DFT results

At the DFT (r2SCAN) level, Ag$_{3}$In$_{8}$Ga in Pm$\bar{3}$m shows a width of the photon-energy range with indefinite permittivity of 0.00 eV, a chroma of 1, a L* of 93, an a* of 0.00, a CIE b* of 1 and a minimum plasma frequency over polarization directions of 6.36 eV.